DFT results

Formula & Symmetry & System & Theory & Remark & Result \\
\hline
O$_8$Ru$_3$W & C2/m, monoclinic & - & DFT (r2SCAN) & - & density of states within about 0.4 eV of the Fermi energy 0.530 states/eV per atom \\
Nb$_2$Se$_5$Te$_3$W$_2$ & P3m1, trigonal & - & DFT (PBEsol) & - & density of states within about 0.4 eV of the Fermi energy 0.420 states/eV per atom \\
NbMoCSi & Pmm2 & - & DFT (PBEsol) & - & density of states within about 0.4 eV of the Fermi energy 0.657 states/eV per atom; ΔE relative to the P3m1 ordered structure (14% unlike pairs) 9.917 meV/atom \\
beta-Cu2P2O7 & C2/m & at 3 GPa & DFT (PBEsol) & - & density of states within about 0.4 eV of the Fermi energy 0.194 states/eV per atom; spin polarization near the Fermi level -31.20 %; largest local spin magnetic moment μ$_{spin}$ 0.611 Bohr magnetons \\
Ba$_2$Ca$_2$HgO$_8$Zn$_3$ & P4/mmm, tetragonal & - & DFT (r2SCAN) & - & density of states within about 0.4 eV of the Fermi energy 0.121 states/eV per atom \\
RhIr3O8 & P2/m & - & DFT (PBE) & - & density of states within about 0.4 eV of the Fermi energy 0.502 states/eV per atom \\
C$_2$Hf$_3$N & C2/m, monoclinic & +0.75% (010) biaxial strain & DFT (PBEsol) & - & density of states within about 0.4 eV of the Fermi energy 0.194 states/eV per atom; ΔE vs. the undeformed cell 2.444 meV/atom; average in-plane stress (tensile positive) 4.391 GPa \\
CNNbZr & P4mm, tetragonal & uniaxial strain ∥ [001]: -3% & revPBE & - & density of states within about 0.4 eV of the Fermi energy 0.370 states/eV per atom \\
HfZrTi2Si2Ge2 & Pm & -3% biaxial strain in the (100) plane & revPBE & - & density of states within about 0.4 eV of the Fermi energy 0.397 states/eV per atom \\
NbO$_8$RuTa$_2$ & Cmmm, orthorhombic & lattice parameters set to RuIr$_2$NbO$_8$ values & DFT (LDA) & - & density of states within about 0.4 eV of the Fermi energy 0.366 states/eV per atom \\
MnNPV & Cc, monoclinic & +0.8% (001) biaxial strain & DFT (PBEsol) & doubtful: the average over energy may be far from the value at the Fermi level itself, and can even change the other way & density of states within about 0.4 eV of the Fermi energy 0.787 states/eV per atom \\
TaNb3S4Se4 & P3m1 & - & DFT (PBE) & doubtful & density of states within about 0.4 eV of the Fermi energy 0.687 states/eV per atom \\